With RPBE, we obtain for zinc-blende InP (space group F-43m) (+1.5% biaxial strain in the (001) plane, other dimensions held) an E$_{strained}$ − E$_{unstrained}$ of 4.124 meV atom⁻¹ and a mean biaxial stress (tension positive) of 1.720 GPa.